4H-SiC (space group P6₃mc, No. 186), W_Si, 4H polytype, charge -1, spin 3/2, on the hexagonal site of Si, about C3v symmetry, nucleus: W with 4 C at 2.03 to 2.09 Å, part of the defect and with the most spin by PBEsol on HSE06 geometries (remark: transition-metal guests' couplings missed their lab check; a mean over unlike nuclei or directions; much of the isotropic part may be the PAW potential's error; the PAW potential made test molecules' isotropic parts too large; the orbital term is left out, and may be large; the isotropic part lacks core polarization) -> isotropic hyperfine parameter a for ¹⁸³W -33.9 MHz